r²SCAN ΔSCF on r²SCAN+rVV10 geometries gives a surface Pd atom (bonded to 9 Pd, and to Si of the adsorbate; level with the adsorbate-free surface's top heavy atom) beside reacted SiH4 (split into SiH (on Pd) and 3 × H (on Pd)) on pristine Pd(111) (coverage 0.95 per nm²) (remark: its lab check passed, but had no case like this; other products may be lower) a binding energy of the Pd 3d5/2 photoemission line (zero at the Fermi level, calibrated using one measured line) of 335.93 eV, a Pd 3d5/2 binding energy shift relative to the substrate peak of 0.85 eV, an initial-state component of the Pd 3d5/2 binding energy shift with respect to the substrate line of 0.30 eV and a final-state contribution to the Pd 3d5/2 core-level shift relative to the substrate peak of 0.55 eV.